DFT results

MACE-MPA-0 (machine-learned potential) run on Sc2ZnAl3 in P63/mmc, (10-10) surface, 9.2-Å-thick slab finished: surface energy σ = 1.39 J m⁻²
DFT (r2SCAN) run on Sr2ZnPAs in Cmc21 finished: lowest zone-center optical phonon frequency (negative if imaginary) = 69.94 cm⁻¹